DFT results

According to LDA, In3Au [No. 71] (remark: doubtful: it includes the strain energy of another functional's geometry) has an E_form of -0.04 eV atom⁻¹.